DFT results

tetragonal Ba<sub>4</sub>TiBi<sub>4</sub> [P4<sub>2</sub>/nmc], (110) facet by r2SCAN+rVV10 => E<sub>surf</sub> 0.38 J m-2
Sr5Sn2O9 [P42/mnm], (110) surface by r2SCAN => E<sub>surf</sub> 1.02 J m-2